Calculated properties

One Ne atom in non-crystalline HfO$_{2}$ (at one cell's bottleneck, in a ring of 5 Hf and 5 O atoms, centred 0.82 Å from the nearest atom of the undisturbed glass, closest contact Ne to O 2.18 Å, at the transition state) was studied in r2SCAN+rVV10 (remark: a learned potential made the glass; bonds of the glass change), where its harmonic wavenumber of the guest with the glass held still (highest mode) equals 470 cm-1 and its harmonic wavenumber of the guest with the glass held still (2nd highest mode) equals 160 cm-1.

Within r2SCAN+rVV10, one HF molecule in SiO$_{2}$ (amorphous, low density) (at one cell's lowest site, centred 2.49 Å from the nearest atom of the undisturbed glass, closest contact H to O 1.59 Å, at rest) (remark: the glass is a bond-switching model) is found to have a harmonic wavenumber of the guest with the glass held still (highest mode) of 3360 cm-1, a harmonic wavenumber of the guest with the glass held still (2nd highest mode) of 880 cm-1, a harmonic wavenumber of the guest with the glass held still (3rd highest mode) of 680 cm-1, a harmonic wavenumber of the guest with the glass held still (4th highest mode) of 240 cm-1, a harmonic wavenumber of the guest with the glass held still (5th highest mode) of 130 cm-1 and a harmonic wavenumber of the guest with the glass held still (6th highest mode) of 100 cm-1.

One H2O molecule in amorphous SiCN:H dielectric whose H atomic fraction is 21% (represented by Si$_{46}$N$_{32}$C$_{26}$H$_{28}$) (at one cell's bottleneck, in a ring of 9 Si, 4 C and 5 N atoms, centred 1.68 Å from the nearest atom of the undisturbed glass, closest contact H to N 1.52 Å, at the transition state) was studied in r2SCAN+rVV10 (remark: the glass is a bond-switching model; for the intact gas, which may also react with the glass), where its harmonic wavenumber of the guest with the glass held still (7th highest mode) equals 230 cm-1 and its harmonic wavenumber of the guest with the glass held still (8th highest mode) equals 170 cm-1.

Within r2SCAN+rVV10, one H2 molecule in amorphous SiC:H with a hydrogen content of 42 at.% (simulation cell Si$_{40}$C$_{44}$H$_{60}$) (at one cell's lowest site, centred 2.3 Å from the nearest atom of the undisturbed glass, closest contact H to H 2.07 Å, at rest) (remark: the glass is a bond-switching model) is found to have a harmonic wavenumber of the guest with the glass held still (highest mode) of 4320 cm-1, a harmonic wavenumber of the guest with the glass held still (2nd highest mode) of 410 cm-1, a harmonic wavenumber of the guest with the glass held still (3rd highest mode) of 280 cm-1, a harmonic wavenumber of the guest with the glass held still (4th highest mode) of 230 cm-1 and a harmonic wavenumber of the guest with the glass held still (5th highest mode) of 170 cm-1.

One HF molecule in SiN:H (amorphous, H content 20 at.%, model Si$_{44}$N$_{62}$H$_{26}$) (at one cell's lowest site, centred 1.92 Å from the nearest atom of the undisturbed glass, closest contact H to N 1.45 Å, at rest) was studied in r2SCAN+rVV10 (remark: the glass is a bond-switching model; for the intact gas, which may also react with the glass), where its harmonic wavenumber of the guest with the glass held still (highest mode) equals 1880 cm-1, its harmonic wavenumber of the guest with the glass held still (2nd highest mode) equals 1160 cm-1, its harmonic wavenumber of the guest with the glass held still (3rd highest mode) equals 1140 cm-1, its harmonic wavenumber of the guest with the glass held still (4th highest mode) equals 330 cm-1, its harmonic wavenumber of the guest with the glass held still (5th highest mode) equals 150 cm-1 and its harmonic wavenumber of the guest with the glass held still (6th highest mode) equals 120 cm-1.

Within r2SCAN+rVV10, one H2O molecule in a-SiBCN containing 8 at.% H (Si$_{28}$B$_{24}$N$_{54}$C$_{8}$H$_{10}$ cell) (at one cell's lowest site, centred 1.93 Å from the nearest atom of the undisturbed glass, closest contact H to N 1.58 Å, at rest) (remark: the glass is a bond-switching model; for the intact gas, which may also react with the glass) is found to have a harmonic wavenumber of the guest with the glass held still (7th highest mode) of 510 cm-1, a harmonic wavenumber of the guest with the glass held still (8th highest mode) of 350 cm-1 and a harmonic wavenumber of the guest with the glass held still (9th highest mode) of 210 cm-1.

Within r2SCAN+rVV10, one triplet O2 molecule in organosilicate glass (SiCOH) with CH2 as a quarter of its bridges (modelled as Si32C16O48H32) (at one cell's lowest site, centred 2.75 Å from the nearest atom of the undisturbed glass, closest contact O to H 2.65 Å, at rest) (remark: the glass is a bond-switching model; the search can miss sites where the gas takes an electron or reacts) is found to have a harmonic wavenumber of the guest with the glass held still (highest mode) of 1630 cm-1, a harmonic wavenumber of the guest with the glass held still (2nd highest mode) of 70 cm-1, a harmonic wavenumber of the guest with the glass held still (3rd highest mode) of 60 cm-1, a harmonic wavenumber of the guest with the glass held still (4th highest mode) of 50 cm-1, a harmonic wavenumber of the guest with the glass held still (5th highest mode) of 40 cm-1 and a harmonic wavenumber of the guest with the glass held still (6th highest mode) of 30 cm-1.

Within r2SCAN+rVV10, one CO2 molecule in organosilicate glass (SiCOH) with one methyl group to each Si (modelled as Si22C22O33H66) (at one cell's lowest site, centred 1.25 Å from the nearest atom of the undisturbed glass, closest contact O to H 2.53 Å, at rest) (remark: the glass is a bond-switching model) is found to have a harmonic wavenumber of the guest with the glass held still (7th highest mode) of 90 cm-1, a harmonic wavenumber of the guest with the glass held still (8th highest mode) of 70 cm-1 and a harmonic wavenumber of the guest with the glass held still (9th highest mode) of 50 cm-1.

Within r2SCAN+rVV10, one Ar atom in a-SiOCN containing 11 at.% H (Si$_{40}$O$_{40}$N$_{18}$C$_{10}$H$_{14}$ cell) (at one cell's bottleneck, in a ring of 7 Si, 2 N and 5 O atoms, centred 1.81 Å from the nearest atom of the undisturbed glass, closest contact Ar to O 2.50 Å, at the transition state) (remark: the glass is a bond-switching model) is found to have a harmonic wavenumber of the guest with the glass held still (highest mode) of 320 cm-1 and a harmonic wavenumber of the guest with the glass held still (2nd highest mode) of 190 cm-1.

Within r2SCAN+rVV10, one CH4 molecule in hydrogen-containing amorphous carbon (36 at.% H, cell formula C$_{96}$H$_{54}$) (at one cell's lowest site, centred 2.32 Å from the nearest atom of the undisturbed glass, closest contact H to H 1.84 Å, at rest) (remark: the glass is a bond-switching model) is found to have a harmonic wavenumber of the guest with the glass held still (13th highest mode) of 250 cm-1, a harmonic wavenumber of the guest with the glass held still (14th highest mode) of 200 cm-1 and a harmonic wavenumber of the guest with the glass held still (15th highest mode) of 160 cm-1.

Within r2SCAN+rVV10, one He atom in amorphous SiO$_{2}$ containing one OH for every six silicon atoms (simulated as Si$_{36}$O$_{75}$H$_{6}$) (at one cell's bottleneck, in a ring of 7 Si and 7 O atoms, centred 2.19 Å from the nearest atom of the undisturbed glass, closest contact He to O 2.42 Å, at the transition state) (remark: the glass is a bond-switching model) is found to have a harmonic wavenumber of the guest with the glass held still (highest mode) of 410 cm-1 and a harmonic wavenumber of the guest with the glass held still (2nd highest mode) of 180 cm-1.

Within r2SCAN+rVV10, one CO2 molecule in non-crystalline Si$_{4}$O$_{5}$N$_{2}$ (at one cell's lowest site, centred 2.87 Å from the nearest atom of the undisturbed glass, closest contact C to O 2.86 Å, at rest) (remark: a learned potential made the glass; for the intact gas, which may also react with the glass) is found to have a harmonic wavenumber of the guest with the glass held still (highest mode) of 2400 cm-1, a harmonic wavenumber of the guest with the glass held still (2nd highest mode) of 1350 cm-1, a harmonic wavenumber of the guest with the glass held still (3rd highest mode) of 640 cm-1, a harmonic wavenumber of the guest with the glass held still (4th highest mode) of 630 cm-1, a harmonic wavenumber of the guest with the glass held still (5th highest mode) of 140 cm-1 and a harmonic wavenumber of the guest with the glass held still (6th highest mode) of 110 cm-1.

One HCl molecule in borophosphosilicate glass (Si$_{28}$B$_{6}$P$_{4}$O$_{75}$, B:P:Si = 3:2:14) (at one cell's lowest site, centred 2.67 Å from the nearest atom of the undisturbed glass, closest contact H to O 1.48 Å, at rest) was studied in r2SCAN+rVV10 (remark: the glass is a bond-switching model; for the intact gas, which may also react with the glass), where its harmonic wavenumber of the guest with the glass held still (highest mode) equals 1740 cm-1, its harmonic wavenumber of the guest with the glass held still (2nd highest mode) equals 880 cm-1, its harmonic wavenumber of the guest with the glass held still (3rd highest mode) equals 730 cm-1, its harmonic wavenumber of the guest with the glass held still (4th highest mode) equals 200 cm-1, its harmonic wavenumber of the guest with the glass held still (5th highest mode) equals 90 cm-1 and its harmonic wavenumber of the guest with the glass held still (6th highest mode) equals 70 cm-1.

Within r2SCAN+rVV10, one N2 molecule in OSG (SiCOH) with one methyl group per three Si atoms (modeled as Si$_{30}$C$_{10}$O$_{55}$H$_{30}$) (at one cell's lowest site, centred 2.51 Å from the nearest atom of the undisturbed glass, closest contact N to H 2.62 Å, at rest) (remark: the glass is a bond-switching model; a structure isn't fully relaxed) is found to have a harmonic wavenumber of the guest with the glass held still (highest mode) of 2490 cm-1, a harmonic wavenumber of the guest with the glass held still (2nd highest mode) of 90 cm-1, a harmonic wavenumber of the guest with the glass held still (3rd highest mode) of 80 cm-1, a harmonic wavenumber of the guest with the glass held still (4th highest mode) of 70 cm-1, a harmonic wavenumber of the guest with the glass held still (5th highest mode) of 60 cm-1 and a harmonic wavenumber of the guest with the glass held still (6th highest mode) of 40 cm-1.

Within r2SCAN+rVV10, one He atom in amorphous SiOC (9 at.% C, no H, modeled as Si$_{42}$C$_{10}$O$_{64}$) (at one cell's bottleneck, in a ring of 9 Si and 9 O atoms, centred 2.43 Å from the nearest atom of the undisturbed glass, closest contact He to O 2.46 Å, at the transition state) (remark: the glass is a bond-switching model) is found to have a harmonic wavenumber of the guest with the glass held still (highest mode) of 310 cm-1 and a harmonic wavenumber of the guest with the glass held still (2nd highest mode) of 180 cm-1.

One Ar atom in hydrogenated amorphous silicon carbonitride (SiCN:H) with 39% H (modelled as Si36N22C28H54) (at one cell's lowest site, centred 2.23 Å from the nearest atom of the undisturbed glass, closest contact Ar to H 2.72 Å, at rest) was studied in r2SCAN+rVV10 (remark: the glass is a bond-switching model), where its harmonic wavenumber of the guest with the glass held still (highest mode) equals 90 cm-1, its harmonic wavenumber of the guest with the glass held still (2nd highest mode) equals 70 cm-1 and its harmonic wavenumber of the guest with the glass held still (3rd highest mode) equals 50 cm-1.

One H2 molecule in non-crystalline ZrO$_{2}$ (at one cell's lowest site, centred 2.21 Å from the nearest atom of the undisturbed glass, closest contact H to O 2.28 Å, at rest) was studied in r2SCAN+rVV10 (remark: a learned potential made the glass; bonds of the glass change; for the intact gas, which may also react with the glass), where its harmonic wavenumber of the guest with the glass held still (highest mode) equals 4300 cm-1, its harmonic wavenumber of the guest with the glass held still (2nd highest mode) equals 680 cm-1, its harmonic wavenumber of the guest with the glass held still (3rd highest mode) equals 660 cm-1, its harmonic wavenumber of the guest with the glass held still (4th highest mode) equals 520 cm-1, its harmonic wavenumber of the guest with the glass held still (5th highest mode) equals 470 cm-1 and its harmonic wavenumber of the guest with the glass held still (6th highest mode) equals 300 cm-1.

One H2 molecule in non-crystalline Si$_{2}$N$_{2}$O (at one cell's lowest site, centred 2.73 Å from the nearest atom of the undisturbed glass, closest contact H to O 2.57 Å, at rest) was studied in r2SCAN+rVV10 (remark: a learned potential made the glass), where its harmonic wavenumber of the guest with the glass held still (highest mode) equals 4350 cm-1, its harmonic wavenumber of the guest with the glass held still (2nd highest mode) equals 380 cm-1, its harmonic wavenumber of the guest with the glass held still (3rd highest mode) equals 330 cm-1, its harmonic wavenumber of the guest with the glass held still (4th highest mode) equals 330 cm-1, its harmonic wavenumber of the guest with the glass held still (5th highest mode) equals 250 cm-1 and its harmonic wavenumber of the guest with the glass held still (6th highest mode) equals 170 cm-1.

One H2 molecule in methyl-terminated OSG (SiCOH) with Me/Si ≈ 0.67 (Si$_{27}$C$_{18}$O$_{45}$H$_{54}$ cell) (at one cell's lowest site, centred 2.83 Å from the nearest atom of the undisturbed glass, closest contact H to H 2.81 Å, at rest) was studied in r2SCAN+rVV10 (remark: the glass is a bond-switching model), where its harmonic wavenumber of the guest with the glass held still (highest mode) equals 4340 cm-1, its harmonic wavenumber of the guest with the glass held still (2nd highest mode) equals 270 cm-1, its harmonic wavenumber of the guest with the glass held still (3rd highest mode) equals 240 cm-1, its harmonic wavenumber of the guest with the glass held still (4th highest mode) equals 150 cm-1 and its harmonic wavenumber of the guest with the glass held still (5th highest mode) equals 140 cm-1.

One H2 molecule in non-crystalline InGaZnO$_{4}$ (at one cell's lowest site, centred 2.5 Å from the nearest atom of the undisturbed glass, closest contact H to O 2.20 Å, at rest) was studied in r2SCAN+rVV10 (remark: a learned potential made the glass; for the intact gas, which may also react with the glass), where its harmonic wavenumber of the guest with the glass held still (highest mode) equals 4160 cm-1, its harmonic wavenumber of the guest with the glass held still (2nd highest mode) equals 600 cm-1, its harmonic wavenumber of the guest with the glass held still (3rd highest mode) equals 460 cm-1, its harmonic wavenumber of the guest with the glass held still (4th highest mode) equals 410 cm-1, its harmonic wavenumber of the guest with the glass held still (5th highest mode) equals 370 cm-1 and its harmonic wavenumber of the guest with the glass held still (6th highest mode) equals 230 cm-1.

Within r2SCAN+rVV10, one CH4 molecule in phosphosilicate glass with one P to eight Si (modelled as Si32P4O74) (at one cell's bottleneck, centred 2.08 Å from the nearest atom of the undisturbed glass, closest contact H to O 2.08 Å, at the transition state) (remark: the glass is a bond-switching model) is found to have a harmonic wavenumber of the guest with the glass held still (13th highest mode) of 230 cm-1 and a harmonic wavenumber of the guest with the glass held still (14th highest mode) of 180 cm-1.

Within r2SCAN+rVV10, one H2 molecule in non-crystalline Al$_{2}$O$_{3}$ (at one cell's lowest site, centred 2.5 Å from the nearest atom of the undisturbed glass, closest contact H to O 2.28 Å, at rest) (remark: a learned potential made the glass) is found to have a harmonic wavenumber of the guest with the glass held still (highest mode) of 4380 cm-1, a harmonic wavenumber of the guest with the glass held still (2nd highest mode) of 600 cm-1, a harmonic wavenumber of the guest with the glass held still (3rd highest mode) of 480 cm-1, a harmonic wavenumber of the guest with the glass held still (4th highest mode) of 410 cm-1, a harmonic wavenumber of the guest with the glass held still (5th highest mode) of 360 cm-1 and a harmonic wavenumber of the guest with the glass held still (6th highest mode) of 320 cm-1.

Within r2SCAN+rVV10, one H2O molecule in non-crystalline Ta$_{2}$O$_{5}$ (at one cell's lowest site, centred 2.08 Å from the nearest atom of the undisturbed glass, closest contact H to O 1.52 Å, at rest) (remark: a learned potential made the glass; for the intact gas, which may also react with the glass) is found to have a harmonic wavenumber of the guest with the glass held still (highest mode) of 3270 cm-1, a harmonic wavenumber of the guest with the glass held still (2nd highest mode) of 2630 cm-1, a harmonic wavenumber of the guest with the glass held still (3rd highest mode) of 1570 cm-1, a harmonic wavenumber of the guest with the glass held still (4th highest mode) of 980 cm-1, a harmonic wavenumber of the guest with the glass held still (5th highest mode) of 820 cm-1 and a harmonic wavenumber of the guest with the glass held still (6th highest mode) of 570 cm-1.

Within r2SCAN+rVV10, one Ar atom in non-crystalline HfSiO$_{4}$ (at one cell's bottleneck, in a ring of 2 Hf, 6 Si and 8 O atoms, centred 1.48 Å from the nearest atom of the undisturbed glass, closest contact Ar to O 2.48 Å, at the transition state) (remark: a learned potential made the glass; bonds of the glass change) is found to have a harmonic wavenumber of the guest with the glass held still (highest mode) of 260 cm-1 and a harmonic wavenumber of the guest with the glass held still (2nd highest mode) of 160 cm-1.